Calculated properties

the reaction Ir(C2H4)2(acac)(g) + 9/2 CH3OH(g) → Ir(s) + Hacac(g) + 9/2 HCHO(g) + 4 CH4(g), Hacac: acetylacetone (enol), acac: acetylacetonate by ωB97M-V with measured sublimation enthalpies (remark: this method missed its lab check) => change in enthalpy on reaction, ΔH, at 298 K -0.34 eV
the reaction Cu(acac)2(g) + Al(CH3)3(g) + 5/2 H2(g) → CuAl(s) + 2 CH3C(O)CHCCH2(g) + 3 CH4(g) + 2 H2O(g), acac: acetylacetonate by ωB97M(2) with measured sublimation enthalpies and rev-vdW-DF2's formation energy of the solid (remark: the same calculation in ωB97M-V missed its lab check) => change in enthalpy on reaction, ΔH, at 298 K 0.48 eV
the reaction MoCp2Cl2(g) + 2 Al(CH3)3(g) → Mo(s) + 2 Al(CH3)2Cl(g) + 2 CpH(g) + 1/2 CH3CCH(g) + 1/2 CH4(g) by ωB97M-V with measured sublimation enthalpies (remark: this method missed its lab check) => change in enthalpy on reaction, ΔH, at 298 K -0.93 eV
the reaction Ni(EtCp)2(g) + 14 HCOOH(g) → Ni(s) + 28 CO(g) + 23 H2(g) by ωB97M-V with measured sublimation enthalpies (remark: this method missed its lab check) => change in enthalpy on reaction, ΔH, at 298 K 21.99 eV
deposition of solid W from gaseous W(CH3)6 and O2 by W(CH3)6 + 6 O2 → W + 6 CO2 + 9 H2, with all other species gaseous by ωB97M-V with measured sublimation enthalpies (remark: this method missed its lab check) => change in enthalpy on reaction, ΔH, at 298 K -26.46 eV
the reaction Co(iPr-amd)2(g) + 4 SiH3Cl(g) → CoSi2(s) + 2 CH3CH(CH3)NCCH2(g) + 2 SiCl2(g) + 2 CH3CN(g) + C2H4(g) + 9 H2(g), iPr-amd: N,N'-diisopropylacetamidinate by ωB97M-V with measured sublimation enthalpies and rev-vdW-DF2's formation energy of the solid (remark: this method missed its lab check) => change in enthalpy on reaction, ΔH, at 298 K 7.02 eV
reaction Ru(hfac)2(CO)2(g) + 6 N2O(g) → Ru(s) + 5 CF2O(g) + 7 CO(g) + 6 N2(g) + 2 HF(g), hfac: hexafluoroacetylacetonate by ωB97M(2) with measured sublimation enthalpies (remark: the same calculation in ωB97M-V missed its lab check) => change in enthalpy on reaction, ΔH, at 298 K -13.05 eV
reaction Ni(iPr-amd)2(g) + Al(CH3)3(g) → NiAl(s) + HiPr-amd(g) + CH3CHCH2(g) + 5/3 CH3CCH(g) + CH3CN(g) + HCN(g) + 25/6 H2(g), HiPr-amd: N,N'-diisopropylacetamidine, iPr-amd: N,N'-diisopropylacetamidinate by ωB97M-V with measured sublimation enthalpies and rev-vdW-DF2's formation energy of the solid (remark: this method missed its lab check) => change in enthalpy on reaction, ΔH, at 298 K 4.95 eV
reaction 5 MoCl5(g) + 3 SiCl4(g) + 37/2 H2(g) → Mo5Si3(s) + 37 HCl(g) by ωB97M-V with measured sublimation enthalpies and rev-vdW-DF2's formation energy of the solid (remark: this method missed its lab check) => change in enthalpy on reaction, ΔH, at 298 K 0.47 eV
reaction Ni(Me-amd)2(g) + Si2H6(g) → NiSi2(s) + 2 HMe-amd(g) + 2 H2(g), HMe-amd: N,N'-dimethylacetamidine, Me-amd: N,N'-dimethylacetamidinate by ωB97M(2) with measured sublimation enthalpies and rev-vdW-DF2's formation energy of the solid (remark: the same calculation in ωB97M-V missed its lab check) => change in enthalpy on reaction, ΔH, at 298 K -2.20 eV
reaction Cu(acac)2(g) + HCHO(g) → Cu(s) + 2 CH3CCH(g) + 2 CH2CO(g) + CO(g) + 2 H2O(g), acac: acetylacetonate by ωB97M(2) with measured sublimation enthalpies (remark: the same calculation in ωB97M-V missed its lab check) => change in enthalpy on reaction, ΔH, at 298 K 4.97 eV
Ti(CH3CH(CH3)O)4(g) + 4 SiH3Cl(g) → TiSi2(s) + 4 CH3C(CH3)O↑ + 2 SiCl2↑ + 8 H2↑ by ωB97M-V with measured sublimation enthalpies and rev-vdW-DF2's formation energy of the solid (remark: this method missed its lab check) => change in enthalpy on reaction, ΔH, at 298 K 6.78 eV
reaction of 5 Ti(C6H6)2(g) with 12 SiHCl3(g) to give Ti5Si3(s), 10 C6H6(g), 9 SiCl4(g) and 6 H2(g) by ωB97M(2) with measured sublimation enthalpies and rev-vdW-DF2's formation energy of the solid (remark: the same calculation in ωB97M-V missed its lab check) => change in enthalpy on reaction, ΔH, at 298 K -6.43 eV
reaction 7 Al(CH3CH(CH2)CH3)3(g) + RuF5(g) → RuAl2(s) + 5 Al(CH3CH(CH2)CH3)2F(g) + 11 CH3C(CH2)CH3(g) + 11/2 H2(g) by CCSD(T) with measured sublimation enthalpies and rev-vdW-DF2's formation energy of the solid => change in enthalpy on reaction, ΔH, at 298 K -8.39 eV
reaction 2 MoOCl4(g) + 4 SiH3Cl(g) → MoSi2(s) + MoO2Cl2(g) + 2 SiCl2(g) + 3 Cl2(g) + 6 H2(g) by ωB97M-V with measured sublimation enthalpies and rev-vdW-DF2's formation energy of the solid (remark: this method missed its lab check) => change in enthalpy on reaction, ΔH, at 298 K 5.52 eV
reaction of WF6(g) with 7/2 SiH4(g) to give WSi2(s), 3/2 SiF4(g) and 7 H2(g) by CCSD(T) with measured sublimation enthalpies and rev-vdW-DF2's formation energy of the solid => change in enthalpy on reaction, ΔH, at 298 K -8.02 eV
reaction Pt(acac)2(g) + 6 H2O(g) → Pt(s) + 10 CO(g) + 13 H2(g), acac: acetylacetonate by ωB97M-V with measured sublimation enthalpies (remark: this method missed its lab check) => change in enthalpy on reaction, ΔH, at 298 K 10.13 eV
the reaction Co(tmeda)Cl2(g) + 5/2 Al(CH3)2Cl(g) → CoAl(s) + 3/2 AlCl3(g) + 9/2 C2H2(g) + 2 HCN(g) + 10 H2(g), tmeda: tetramethylethylenediamine by ωB97M(2) with measured sublimation enthalpies and rev-vdW-DF2's formation energy of the solid (remark: the same calculation in ωB97M-V missed its lab check) => change in enthalpy on reaction, ΔH, at 298 K 14.02 eV
reaction NiCp2(g) + 5 AlH3(N(CH3)3)(g) → NiAl3(s) + 2 AlCp(g) + 5 N(CH3)3(g) + 15/2 H2(g) by ωB97M(2) with measured sublimation enthalpies and rev-vdW-DF2's formation energy of the solid (remark: the same calculation in ωB97M-V missed its lab check) => change in enthalpy on reaction, ΔH, at 298 K 0.53 eV
reaction 2 Ni(acac)2(g) + 7 Al(CH3)3(g) → Ni2Al3(s) + 4 Al(acac)(CH3)2(g) + 13/4 C2H4(g) + 13/2 CH4(g), acac: acetylacetonate by ωB97M(2) with measured sublimation enthalpies and rev-vdW-DF2's formation energy of the solid (remark: the same calculation in ωB97M-V missed its lab check) => change in enthalpy on reaction, ΔH, at 298 K -11.86 eV
reaction Ni(dmap)2(g) + 3 SiH2I2(g) → NiSi(s) + 2 SiI3OCH(CH2N(CH3)2)(CH3)(g) + 3 H2(g), dmap: 1-dimethylamino-2-propoxide by ωB97M(2) with measured sublimation enthalpies and rev-vdW-DF2's formation energy of the solid (remark: the same calculation in ωB97M-V missed its lab check) => change in enthalpy on reaction, ΔH, at 298 K -3.11 eV
reaction ScCp2Cl(g) + 5 Al(CH3)3(g) + 1/2 H2(g) → Al3Sc(s) + AlCp(g) + AlCl(g) + CpH(g) + 15 CH3(g) by ωB97M-V with measured sublimation enthalpies and rev-vdW-DF2's formation energy of the solid (remark: this method missed its lab check) => change in enthalpy on reaction, ΔH, at 298 K 29.88 eV
the reaction 31 Ni(acac)2(g) + 12 SiHCl3(g) + 43 H2(g) → Ni31Si12(s) + 62 CH2CCHCCH(g) + 36 HCl(g) + 124 H2O(g), acac: acetylacetonate by CCSD(T) with measured sublimation enthalpies and rev-vdW-DF2's formation energy of the solid => change in enthalpy on reaction, ΔH, at 298 K 215.07 eV
reaction Rh(C2H4)2Cp(g) + 5/2 N2H4(g) → Rh(s) + 2 C2H4(g) + 5 HCN(g) + 5 H2(g) by ωB97M(2) with measured sublimation enthalpies (remark: the same calculation in ωB97M-V missed its lab check) => change in enthalpy on reaction, ΔH, at 298 K 3.60 eV